Calculated properties

Compound  Case  Theory  Remark  Result
gaseous Re(C7H15O2)O3 (C7H15O2 has SMILES COC(C)(C)C(C)(C)[O-])  from the crystal with space group Pbca, 8 formula units per primitive cell  rev-vdW-DF2  -  electric dipole moment 7.50 D; average Re–O bond length 1.908 Å
gaseous Mo(SiHCl2)Cp(CO)3  -  ωB97X-D3(BJ)  -  electric dipole moment 4.82 D
gaseous Ga(CH3O)2(CH3)  -  ωB97X-D3(BJ)  -  electric dipole moment 1.97 D
gaseous RhH(CH2CHCH2)F(CO)  -  ωB97X-D3(BJ)  -  electric dipole moment 5.01 D
gaseous Sc(N(CH3)2)Cp2  -  ωB97X-D3(BJ)  -  electric dipole moment 0.50 D
gaseous Nb((CH3)3CNH)(N(CH3)2)3(CH3O)  -  ωB97X-D3(BJ)  -  electric dipole moment 0.62 D
gaseous Co(CH3N(CH3)NH)(acac)  acac: acetylacetonate  ωB97X-D3(BJ)  a ground state's spin is unsure  electric dipole moment 1.84 D
gaseous PtCl4(CO)2  -  ωB97X-D3(BJ)  -  electric dipole moment 0.00 D